Calculated properties

Formula	Case	Theory	Remark	Surface segregation energy from a substitutional site in bulk Rh, solute at its most stable site on either fracture surface (negative if bound) [eV]
W-doped Σ3 (111)[11̄0] symmetric tilt grain boundary of fcc Rh	one solute atom per 0.75 nm²	r²SCAN	not checked against measurements; the host has moments that may be an artifact	-0.36